Simulation summary

RbTe (P$\bar{6}$2m)
functional: HSE06
computed energy band gap: 1.28 eV

In3AlSb4 (R3m), P substituting for Sb (site 4 of 4), 1 in 16
functional: PBEsol
computed HOMO-LUMO gap: 0.000 eV